{"formula": "LiO₃Ru", "sg": "R-3", "xc": "HSE06 hybrid DFT", "calculated direct gap E_g^dir [eV]": 2.60}